Crystal & Space group & Case & Functional & Work function [eV] \\
\hline
TiNiSb2 & P-3m1 & (10-10) surface, no spin & DFT-PBEsol & 4.74 \\
DyGaSn (11$\bar{2}$0) surface & P6$_3$/mmc & - & DFT-r2SCAN & 4.18 \\
NdAg2Ge2 & I4/mmm, #139 & (001) surface & DFT-r2SCAN & 3.83 \\
Cu4Zn3Sn & Im-3m & (211) surface & DFT-r2SCAN & 4.49 \\